ZrPtCuIn (space group P42/mmc) by DFT-PBEsol -> N(E) within ~0.4 eV of E_F 0.422 states/eV per atom